{"formula": "InGa4AlAs6", "sg": "P3m1", "xc": "PET-MAD-S 1.6 (machine-learned potential)", "remark": "without LO-TO splitting", "top zone-centre optical mode [cm^-1]": 373}
{"formula": "titanium orthosilicate", "sg": "Pmma, orthorhombic", "xc": "PW91", "remark": "doubtful", "electron effective mass [m_e]": 1.37}
{"formula": "delafossite PdCoO2", "sg": "R-3m", "case": "-1% biaxial strain in the (0001) plane", "xc": "PET-OMAD-S (machine-learned potential)", "strain energy [meV/atom]": 2.373, "⟨σ_∥⟩ (tension positive) [GPa]": -3.836}
{"formula": "gallium oxide chloride", "case": "sheet", "xc": "PBEsol", "mean nearest-neighbour (NN) spacing [angstrom]": 2.279, "thickness excluding van der Waals radii [angstrom]": 4.937, "a-axis lattice constant [angstrom]": 3.475, "average nearest-neighbor distance at the 4-coordinate Ga site [angstrom]": 1.966}